Simulation summary

Within GGA-PBEsol, beta-Ga$_{2}$O$_{3}$ (C2/m) is found to have an a of 12.28 Å, a length of lattice vector b of 3.050 Å, a c of 5.814 Å, a ρ$_{calc}$ of 5.885 g/cm³, a mean nearest-neighbor separation of 1.868 Å and a conventional unit-cell parameter β of 103.7 deg. In the lab, it shows a = 4.982, c = 13.433 Å (298 K, on the paper's own axes) and a density of 5.94 g/cm³ (β).

Mg$_{4}$TiSiO$_{8}$ (P3m1) was studied in TPSS (remark: doubtful: it includes the strain energy of another functional's geometry), where its ΔE$_{f}$ equals -2.85 eV per atom.

Cu3Co3Ni4 (P4mm) was studied in MACE-MPA-0 (machine-learned potential), where its bulk modulus B$_{0}$ equals 176 GPa.

Re$_{2}$Co$_{3}$B$_{3}$C$_{2}$ (Imm2) was studied in GGA-PBE, where its net magnetic moment μ equals 0.00 μB/atom.

InGaSb2N4 (R3m) was studied in PET-OMAD-S (machine-learned potential), where its ΔE$_{f}$ equals 0.40 eV per atom.

Within GGA-PBEsol, K2CuFeH6 (P4/mmm) is found to have a net magnetic moment μ of 0.20 μB/atom.

Within WC, ZrGe3O8 (C222) (on the lattice of ZrTi3O8) is found to have a hole effective mass m$_{h}$* harmonically averaged over directions of 3.558 m_e.

Within RPBE, CaPbZr$_{2}$O$_{6}$ (Amm2) (at 16 GPa) is found to have a hole effective mass m$_{h}$* harmonically averaged over directions of 0.514 m_e.